formula; space group; case; method; remark; result
TaPtS4; #10; -; LDA; doubtful: it includes the strain energy of another functional's geometry; E_f -0.7 eV/atom
MgZnSSe; #156; at 1.5 GPa; PBEsol; -; harmonic average of the effective mass of holes over crystal directions 0.395 m_e